DFT results

Crystal & Space group & Case & Method & Remark & Result \\
\hline
LuScN$_2$ & P3m1 & - & PET-OMat-S (machine-learned potential) & without LO-TO splitting & maximum zone-center phonon frequency (no LO-TO splitting) 612 cm⁻¹ \\
half-Heusler LiAlSn & - & - & PET-MAD-S 1.6 (machine-learned potential) & - & lowest zone-center optical phonon frequency (negative if imaginary) 261.1 cm⁻¹ \\
Mn3Si & Fm-3m & -3.6% uniaxial strain along [001] & MN15-L & - & net magnetization 2.12 μB per atom \\
W2Ta & Cmmm & - & hybrid DFT (HSE06) & - & lowest zone-center optical phonon frequency (negative if imaginary) 123.3 cm⁻¹ \\
SrMgSn & Pnma & - & PET-OMAD-S (machine-learned potential) & - & G$_{VRH}$ 26.79 GPa; Hill-averaged Young's modulus 64.38 GPa; Hill-averaged Poisson ratio 0.202; longitudinal sound speed in the polycrystalline material 4.015 km/s; transverse sound velocity v$_t$ of the polycrystalline aggregate 2.454 km/s; θ$_D$ from the mean sound velocity 263.5 K \\
Sn$_2$Ge$_4$SiC & Fmm2 & uniaxial [001] strain of +2.4% & hybrid DFT (HSE06) & - & density of states within about 0.2 eV of the Fermi energy 0.011 states/eV per atom; strain energy per atom 4.186 meV atom⁻¹; σ (uniaxial, tension positive) 2.579 GPa \\
Al$_5$C$_3$N & P6$_3$mc & +2% equibiaxial strain in (0001), other strain components zero & DFT (PBEsol) & - & lowest zone-center optical phonon frequency (negative if imaginary) 79.99 cm⁻¹; orientationally averaged electronic relative permittivity ε$_r$,∞ 7.443; zero-frequency electronic refractive index (directional average) 2.728 \\
Nb$_2$PdSi$_2$ & Immm & - & HSE03 & without LO-TO splitting & maximum zone-center phonon frequency (no LO-TO splitting) 493 cm⁻¹ \\
Cd$_3$Zn$_2$STe$_4$ & Imm2 & - & PET-OMAD-S (machine-learned potential) & - & average volume per atom 29.7 Å3/atom \\
elpasolite K$_2$LiAlH$_6$ & - & at a pressure of 1.5 GPa & DFT (r2SCAN) & - & static dielectric constant 8.2 \\
AgIr$_7$ & P4/mmm & -1.5% equibiaxial strain in (110), other strain components zero & DFT (PBEsol) & - & lowest zone-center optical phonon frequency (negative if imaginary) 55.89 cm⁻¹ \\
MgTe & R$\bar{3}$m & uniaxial [11$\bar{2}$0] strain of +1% & rVV10 & - & strain energy per atom 0.338 meV atom⁻¹; σ (uniaxial, tension positive) 0.326 GPa \\
KIrTe$_2$ & P6$_3$/mmc & - & MACE-MPA-0+D3(BJ) (machine-learned potential) & - & average volume per atom 27.2 Å3/atom \\
LaZrAs & P4/nmm & - & PET-MAD-S 1.6 (machine-learned potential) & - & average volume per atom 24.7 Å3/atom \\
Zr6FeIn2 & P-62m & - & OFR2 & doubtful: it includes the strain energy of another functional's geometry & ΔH$_f$ -0.26 eV/atom \\
Al$_3$BNP$_3$ & Cm & - & DD-r2SCANH & - & theoretical bandgap energy 1.12 eV \\